the Y-Fe-Al compound YFe₂Al₃ in Cmcm was studied in DFT (r2SCAN), where its formation energy per atom equals -0.31 eV atom⁻¹.

Within hybrid DFT (HSE06), SrCaLaSbO₆ in Pc is found to have a calculated band gap Eg of 5.72 eV.

the zirconium cobalt silicide Zr₃Co₂Si₇ in P2/m was studied in DFT (r2SCAN), where its unscreened Drude plasma energy equals 2.99 eV, its lowest unscreened intraband plasma energy over electric-field directions equals 2.07 eV, its energy of the lowest-lying plasmon equals 18.86 eV, its −ε′/ε″ (633 nm) equals 0.06, its solar absorptance αs (opaque) equals 40 % and its luminous transmittance of a 10 nm thick film equals 20 %.

the V-Ni-Pt compound VNiPt₂ in I4/mmm was studied in DFT (r2SCAN), where its mean combined spin moment of each V atom and the polarization it induces equals 0.61 Bohr magnetons.

the gallium sulfide Ga₇S₁₀ in R32 was studied in DFT (r2SCAN), where its electron DOS mass mde equals 2.4 m_e, its CB effective density of states at 300 K equals 9.6e+19 cm^-3, its E_CB2 − E_CB1 equals 0.03 eV, its hole effective mass mh* equals 7.4 m_e, its m*_DOS,h equals 12 m_e and its NV (300 K) equals 1.1e+21 cm^-3.

Within DFT (r2SCAN), the Ir-Hf-Al compound Ir₂HfAl in P4/mmm is found to have an unscreened Drude plasma energy of 5.14 eV, a lowest unscreened intraband plasma energy over electric-field directions of 1.97 eV, an energy of the lowest-lying plasmon of 18.11 eV, a solar absorptance αs (opaque) of 45 %, a luminous transmittance of a 10 nm thick film of 34 % and a hyperbolic window width of 0.76 eV.

the Pd-Cu-Al compound Pd₆Cu₂Al in Fmmm was studied in DFT (r2SCAN), where its unscreened Drude plasma energy equals 6.03 eV, its lowest unscreened intraband plasma energy over electric-field directions equals 5.91 eV, its −ε′/ε″ (633 nm) equals 0.56, its solar absorptance αs (opaque) equals 34 %, its luminous transmittance of a 10 nm thick film equals 29 % and its hyperbolic window width equals 0.00 eV.

Within DFT (r2SCAN), the lithium uranium selenide Li₂USe₃ in C2/m is found to have a 6d-projected local density of states at the Fermi level per eV per uranium atom of 0.059, a 5f-projected local density of states at the Fermi level per eV per uranium atom of 0.81 and a 4p-projected local density of states at the Fermi level per eV per selenium atom of 0.038.

Within DFT (r2SCAN), the Hf-Cu compound Hf₂Cu in C2/m is found to have an electronic density of states at the Fermi level N(EF) of 0.81 per eV per atom.

Within DFT (r2SCAN), the cerium ruthenium antimonide CeRu₄Sb₁₂ in Im3̄ is found to have an average Bader volume of Ce of 23.2 Å^3, an average Bader volume of Ru of 19.3 Å^3 and an average Bader volume of Sb of 25.4 Å^3.

Within r2SCAN+rVV10, the iron tantalum selenide FeTa₂Se₅ in Cmcm is found to have a C44 of 7.0 GPa, a C55 of 44.8 GPa and a C66 of 8.6 GPa.

the palladium bismuth selenide Pd₆BiSe in R3̄m was studied in DFT (r2SCAN), where its principal EFG component Vzz at the Bi site equals 0.94 ×10²¹ V/m², its η of the EFG at Bi equals 0.00, its unsigned quadrupole coupling constant (QCC) of Bi equals 9.59 MHz, its max. NQR freq. (Bi) equals 1.60 MHz, its principal EFG component Vzz at the Se site equals -3.51 ×10²¹ V/m² and its η of the EFG at Se equals 0.00.